Simulation summary

When the thermal Ir ALD process (precursor: 1-ethylcyclopentadienyl-1,3-cyclohexadieneiridium(I), reactants: O2 then CH3OH, substrate: Ir(111)) (doses: 10 Pa for 2 s then 100 Pa for 10 s then 100 Pa for 10 s, with 5 s purges, chd: 1,3-cyclohexadiene) is calculated with a mean-field microkinetic model on r2SCAN+rVV10//rev-vdW-DF2 (worse than guessing on published processes) (remark: this model missed its lab check; the model has no sink for the precursor's carbon, so any that stays limits growth; no growth of Ir, with solid C favoured; that may be false, as this functional puts deposition too far uphill), the net Ir growth per cycle at 200 °C is 0.00 atoms/nm². We ran r2SCAN+rVV10 on a freestanding (010)-oriented antipolar Pbca ZrO2 thin film with a thickness of 2 cation layers (bare slab, Miller indices for a 10.1 × 5.3 × 5.1 Å cell) (remark: not checked against measurements; the film left that phase as it relaxed, and what it became depends on the search) and found that its effective coordination number (ECoN) of cation layer 1, counted from the surface (average of the two surfaces) is 5.2.